Computed values

1. monoclinic zirconium(IV) oxide (P2_1/c), nearest-neighbor La_{Zr}–Cl_{O} pair: HSE06 hybrid DFT metastable transition level ε(+/0) measured from the VBM 0.64 eV, metastable transition level ε(+/0) measured down from the CBM 4.56 eV
2. wurtzite gallium mononitride (P6_3mc), nearest-neighbor Li_{Ga}–As_{N} pair: HSE06 hybrid DFT (remark: As_N–Li_Ga(+2) can rearrange into a lower defect; As_N–Li_Ga(+2) has rearranged away from the named sites; As_N–Li_Ga can rearrange into a lower defect) metastable transition level ε(3+/2+) measured from the VBM 0.00 eV, metastable transition level ε(3+/2+) measured down from the CBM 3.20 eV